Crystal; Symmetry; Case; Theory; Remark; Result
amorphous SiO2 with 4.1 OH per nm²; -; "reaction O-H* + O-GeI3* → (O)2GeI2* + HI (later ligand exchange; following O-H* + GeI4 → O-GeI3* + HI; the grafted Ge is bonded to one O of the surface), 1.45 nm² cell"; ωB97M-V//r2SCAN+rVV10; "r2SCAN+rVV10 missed its lab check on barriers; one patch of a glass that a learned potential made"; "activation energy 1.53 eV; reverse barrier from the adsorbed products 0.85 eV"
clean AlN(11-20) slab; -; neutral Mg atom on Al's site, in-plane supercell area of 1.07 nm²; r2SCAN+rVV10; -; "change in the cell's outward dipole (with Mg in the top atomic layer, from the slab with Mg in the fifth atomic layer) 0.21 e Å; change in the cell's outward dipole (with Mg in the second atomic layer, from the slab with Mg in the fifth atomic layer) 0.25 e Å; change in the cell's outward dipole (with Mg in the fourth atomic layer, from the slab with Mg in the fifth atomic layer) 0.27 e Å"
indium zinc oxide (amorphous, 1 In per 1 Zn); -; "In atom (with a share of the trapped electrons; neighbours O at 2.17, 2.18, 2.28, 2.31 and 2.44 Å; nearest metal In at 2.78 Å; 4.45 Å from the defect) at interstitial H (charge -1; as a hydroxyl; nearest metals In at 2.5 Å, In at 2.5 Å, In at 2.7 Å, Zn at 2.8 Å and In at 2.9 Å)"; DFT-r2SCAN; "a learned potential made the glass; it may ionize in a larger cell; metals trap two of the electrons, and in HSE06 such forms are almost never as stable as charge +1"; additional s electron count in the atom's sphere compared with its defect-free value 0.12
NiAl; Pm-3m; under a constant hydrostatic tension of 2 GPa, in tension along [100], other stresses relaxed, stress and strain counted from the hydrostatic state; DFT-r2SCAN; past the first instability in r2SCAN; "dilatation at 55% applied strain in tension 22.3 %; dilatation at 57.5% applied strain in tension 24.1 %; dilatation at 60% applied strain in tension 25.8 %; dilatation at 62.5% applied strain in tension 27.6 %; dilatation at 65% applied strain in tension 29.3 %; dilatation at 67.5% applied strain in tension 31.1 %"
In-Ga-Zn oxide (amorphous, 3:2:1 metal atomic ratio); -; "Ga atom (bonded to 4 O; to 5 O without the defect; 3.28 Å from the defect) at interstitial H (charge -1; as a hydroxyl; nearest metals Zn at 2.2 Å, Zn at 2.4 Å, Zn at 2.5 Å, In at 3.0 Å and In at 3.1 Å)"; HSE06 on r2SCAN geometries; "such values missed their lab check; a learned potential made the glass; the structure isn't a minimum in HSE06; it may ionize in a larger cell; metals trap two of the electrons, and in HSE06 such forms are almost never as stable as charge +1"; nuclear quadrupole coupling constant C_Q of ⁷¹Ga 24.3 MHz
α-Al2O3; R-3c; Y–Hf defect pair (Y_{Al}–Hf_{Al}), charge -1, atom: Hf with 6 O at 1.96 to 2.29 Å, part of the defect; DFT-r2SCAN; -; ground-state partial charge on hafnium from Bader analysis 1.70 e
reaction cyclo[C(CH3)(Si)CHCHCHCH]* → (MeCp)* + Si* on Si-terminated ZrSi2(021) (axes c < a < b); -; -; RPBE//rev-vdW-DF2; -; Ea from the adsorbed reactant 0.42 eV
GeTe; R3m; polar rhombohedral structure, in compression along [10-10], other stresses relaxed; DFT-PBEsol; "not checked against measurements; the functionals may not fail in the same way; in r2SCAN an instability sets in before the peak"; "first-peak true compressive stress of the perfect crystal 8.05 GPa; compressive engineering strain at peak stress 22 %"
wurtzite GaN; P63mc; B on Ga's site next to Mn on Ga's site, charge +2, spin 1, about Cs symmetry, nucleus: Mn with 4 N at 1.69 to 1.85 Å, part of the defect and with the most spin; DFT-HSE06; not checked against measurements; "⁵⁵Mn NQCC (eQV_zz/h) 23.0 MHz; η_EFG 0.80"
InAs (F-43m) at a substitutional Sn doping level of 5.6×10²⁰ cm⁻³ (As-site dopant fraction x = 3.12%); -; periodically arranged neutral impurities, cell dimensions from r2SCAN+rVV10 for the undoped crystal, no spin-orbit interaction; LAK on r2SCAN geometries; the same calculation in HSE06 missed its lab check; blue shift of the absorption edge 0.181 eV
amorphous GeSe2 with one added Ir atom; -; charge state +1, EF at midgap, averaged over the lowest-energy site of each cell; DD-PBE0 on r2SCAN geometries; "not checked against measurements; a learned potential made the glass; the guest binds to a flaw of the glass in some cells"; solution energy (atomic Ir reference) -7.32 eV
monoclinic HfO2; -; Nb–In defect pair (Nb_{Hf}–In_{Hf}), charge +1, spin 1/2, about C1 symmetry, nucleus: O with 2 Hf at 2.03 to 2.09 Å and 1 In at 2.09 Å, 2.81 Å from the atom with the most spin; DD-PBE0 on HSE06 geometries; -; "isotropic hyperfine parameter a for ¹⁷O -3.31 MHz; ¹⁷O anisotropic HFCC A_aniso (A∥ = A_iso + 2A_aniso) -4.23 MHz; nuclear quadrupole coupling constant of ¹⁷O -1.97 MHz; Voronoi spin population of the atom 0.022 electrons"
Ce:ZrO2 in the antipolar Pbca phase, 12.5 cation% Ce; -; in-plane lattice fixed to the polar phase's (001) plane at -2% biaxial strain, most stable orientation of this phase, one Zr28Ce4O64 special quasirandom structure; DFT (LDA); not checked against measurements; "shortest cell edge in the pseudocubic setting 4.967 Å; intermediate pseudocubic lattice parameter 5.138 Å; maximum pseudocubic lattice parameter 5.258 Å"
the reaction WF6(g) + B2H6(g) → W(s) + 2 BF3(g) + 3 H2(g); -; -; RPBE//rev-vdW-DF2; this method missed its lab check, putting depositions too far uphill; "ΔE_elec of reaction -3.17 eV; Gibbs reaction energy at 200 °C, all gases at 1 bar each -5.25 eV; Gibbs reaction energy at 300 °C, all gases at 1 bar each -5.62 eV; Gibbs reaction energy at 400 °C, all gases at 1 bar each -5.99 eV"
an antiparallel bilayer of MgCl2 on ZrS2 in AbC BaC stacking; -; sites lettered from the bottom, anions in capitals, strained to a common lattice; rev-vdW-DF2 with spin-orbit coupling; not checked against measurements; "vacuum-aligned VBM at Γ (upper-side vacuum) -6.455 eV; wavefunction weight on layer 1 from the bottom at the valence band edge Ev 100 %; wavefunction weight on layer 2 from the bottom at the valence band edge Ev 0.00 %; conduction band minimum at M relative to the top vacuum level -5.420 eV; fraction of the CBM state localized on layer 1 from the bottom 100 %; fraction of the CBM state localized on layer 2 from the bottom 0.00 %"
4H-SiC; -; C–Ti defect pair (C_{i}–Ti_{Si}), 4H polytype, charge +1, spin 1/2, on the quasi-cubic site of Si, about Cs symmetry, nucleus: Si with 4 C at 1.86 to 1.93 Å, 4.54 Å from the atom with the most spin; DFT-HSE06; "this charge is never the stable one; the isotropic part lacks core polarization"; "smallest-magnitude principal value of the ²⁹Si hyperfine tensor -30.3 MHz; median-magnitude eigenvalue of A(²⁹Si) -30.8 MHz; ²⁹Si principal hyperfine coupling constant of largest magnitude -41.7 MHz"